Computed values

Task: estimate the r²SCAN+U result for Mn3Sn(PO4)4 (space group #6).
Answer: G 41 GPa and E 94 GPa

Q: What does DFT (r2SCAN) give for Sc3GaN (space group #221)?
A: The G is 95 GPa and the E is 225 GPa.

Q: What does DFT (r2SCAN) give for Y4N3 (space group R-3m)?
A: The G is 64 GPa and the E is 161 GPa.

Q: What does DFT (r2SCAN) give for Nb2SbS2 (space group P21/m)?
A: The G is 45 GPa and the E is 112 GPa.

Task: estimate the r²SCAN+U result for Bi2FeO6 (space group #150).
Answer: G 61 GPa and E 161 GPa

Q: What does r²SCAN+rVV10 give for MgSn2As2 (space group #36)?
A: The G is 20 GPa and the E is 51 GPa.

Q: What does DFT (r2SCAN) give for Fe3Co4Al (space group #229)?
A: The G is 121 GPa and the E is 302 GPa.

Q: What does DFT (r2SCAN) give for Ba5GeBr4 (space group #87)?
A: The G is 13 GPa and the E is 34 GPa.

Task: estimate the r²SCAN+rVV10 result for Cu6TaNbTe8 (space group #115).
Answer: G 25 GPa and E 62 GPa

Task: estimate the DFT (r2SCAN) result for MnNi5 (space group #12).
Answer: G 94 GPa and E 242 GPa

Q: What does DFT (r2SCAN) give for Ta9O21(PO4) (space group #82)?
A: The G is 89 GPa and the E is 231 GPa.

Task: estimate the DFT (r2SCAN) result for Mn2CoB2 (space group #127).
Answer: G 160 GPa and E 387 GPa

Q: What does DFT (r2SCAN) give for MgCoF6 (space group R-3)?
A: The G is 33 GPa and the E is 69 GPa.

Q: What does DFT (r2SCAN) give for HfTaAlC (space group P-6m2)?
A: The G is 125 GPa and the E is 304 GPa.

Task: estimate the DFT (r2SCAN) result for PbTe2 (space group #140).
Answer: G 16 GPa and E 42 GPa

Q: What does DFT (r2SCAN) give for Pt4SeS3 (space group #121)?
A: The G is 32 GPa and the E is 90 GPa.

Q: What does DFT (r2SCAN) give for CuZn2AlS4 (space group #82)?
A: The G is 37 GPa and the E is 96 GPa.

Q: What does DFT (r2SCAN) give for BaAl2Si2O8 (space group P-3)?
A: The G is 38 GPa and the E is 100 GPa.
Experiment gives BaAl2Si2O8 (celsian, C2/c) a Young's modulus of 100 GPa (ceramic, 298 K, flexural modulus, flexure).

Task: estimate the r²SCAN+U+rVV10 result for RbMoBr3Cl3 (space group #8).
Answer: G 6 GPa and E 15 GPa

Q: What does DFT (r2SCAN) give for HfTiIr (space group I4mm)?
A: The G is 84 GPa and the E is 217 GPa.

Task: estimate the r²SCAN+rVV10 result for La4ZnTe3 (space group #65).
Answer: G 27 GPa and E 69 GPa

Q: What does r²SCAN+rVV10 give for ScAsTe (space group #62)?
A: The G is 50 GPa and the E is 124 GPa.

Task: estimate the DFT (r2SCAN) result for Sr3Ir4Ga4 (space group #217).
Answer: G 46 GPa and E 121 GPa

Task: estimate the DFT (r2SCAN) result for Co5Ni (space group #12).
Answer: G 94 GPa and E 246 GPa

Q: What does r²SCAN+rVV10 give for Ba2InO3Cl (space group #129)?
A: The G is 37 GPa and the E is 97 GPa.

Task: estimate the DFT (r2SCAN) result for Y2NiGe6 (space group #38).
Answer: G 63 GPa and E 153 GPa

Task: estimate the DFT (r2SCAN) result for lithium orthotellurate (Li6TeO6) (space group #148).
Answer: G 45 GPa and E 104 GPa

Q: What does DFT (r2SCAN) give for Li2PbGeO4 (space group #121)?
A: The G is 27 GPa and the E is 73 GPa.

Task: estimate the r²SCAN+rVV10 result for Ba3Si2B6O16 (space group P-1).
Answer: G 54 GPa and E 136 GPa

Task: estimate the DFT (r2SCAN) result for Mg2CoIr5B2 (space group #127).
Answer: G 105 GPa and E 275 GPa

Q: What does r²SCAN+rVV10 give for magnesium hafnate (MgHfO3) (space group #161)?
A: The G is 98 GPa and the E is 248 GPa.

Q: What does r²SCAN+rVV10 give for YCd4 (space group #74)?
A: The G is 21 GPa and the E is 57 GPa.